Computed values

## tantalum tungsten titanium nitride (TaWTi₂N₄) in P3m1, substitutional O impurity at the N site (site 8 of 8), 4.17% O doping
PBEsol results
lattice parameter a: 2.874 angstrom
c-axis lattice parameter: 22.19 angstrom
mean dopant-site bond length (CN = 6): 2.218 angstrom
ΔV/V (per-atom volumes): -0.049 %